When In5SnBi (P4/mmm) is calculated with r²SCAN, the DOS at the Fermi level is 0.47 per eV per atom.
When Ta2Ge (Pnma) is calculated with r²SCAN, the DOS at the Fermi level is 0.33 per eV per atom.
We ran r²SCAN on Na2B29 (Imm2) and found that its DOS at the Fermi level is 0.099 per eV per atom.
When Zr10GeSb6 (P-31m) is calculated with r²SCAN, the DOS at the Fermi level is 0.59 per eV per atom.
We ran r²SCAN on Mg3Pd12Ag (P4/mmm) and found that its DOS at the Fermi level is 0.94 per eV per atom.
We ran r²SCAN on W2MnFe5B2 (P4/mbm) and found that its DOS at the Fermi level is 0.65 per eV per atom.
We ran r²SCAN on La3CrC3 (Cmcm) and found that its DOS at the Fermi level is 0.33 per eV per atom.
We ran r²SCAN on MgZnSi (F-43m) and found that its DOS at the Fermi level is 0.088 per eV per atom.
We ran r²SCAN on BaAgGa (C2/m) and found that its DOS at the Fermi level is 0.41 per eV per atom.
We ran r²SCAN on Ti2IrZn2 (Cmmm) and found that its DOS at the Fermi level is 0.56 per eV per atom.
We ran r²SCAN on Sc3Rh4Bi (R-3m) and found that its DOS at the Fermi level is 0.45 per eV per atom.
When Ti3PdC (I4/mcm) is calculated with r²SCAN, the DOS at the Fermi level is 0.42 per eV per atom.
When La3Ag (P4/mmm) is calculated with r²SCAN, the DOS at the Fermi level is 1.34 per eV per atom.
We ran r²SCAN+rVV10 on Rb3AcTh2Te6 (C2/m) and found that its DOS at the Fermi level is 0.59 per eV per atom.
When Ti3Nb3Sn2 (R32) is calculated with r²SCAN, the DOS at the Fermi level is 1.26 per eV per atom.
We ran r²SCAN on Sc2PdAu (P4/mmm) and found that its DOS at the Fermi level is 0.65 per eV per atom.
We ran r²SCAN on BaCuSn4 (Cmcm) and found that its DOS at the Fermi level is 0.41 per eV per atom.
We ran r²SCAN on BaPt3In4 (P4/mmm) and found that its DOS at the Fermi level is 0.48 per eV per atom.
We ran r²SCAN+rVV10 on BaCuSb2Te4 (Cmcm) and found that its DOS at the Fermi level is 0.19 per eV per atom.
When Ni3RhSi4 (Pm) is calculated with r²SCAN, the DOS at the Fermi level is 0.24 per eV per atom.
We ran r²SCAN on Fe2Ni (P-3m1) and found that its DOS at the Fermi level is 0.96 per eV per atom.
When Y4AlGe3 (Pmm2) is calculated with r²SCAN, the DOS at the Fermi level is 0.55 per eV per atom.
When TbFe2Zn20 (Fd-3m) is calculated with r²SCAN, the DOS at the Fermi level is 0.27 per eV per atom.
When A15 Nb3Pt is calculated with r²SCAN, the DOS at the Fermi level is 1.36 per eV per atom.